- CsRbNa2Cd2O4 [C2, No. 5]: DFT (LDA) (remark: doubtful: it includes the strain energy of another functional's geometry) E_mix (ref. RbNaCdO2 and CsNaCdO2, both C2/c) 3.684 meV per atom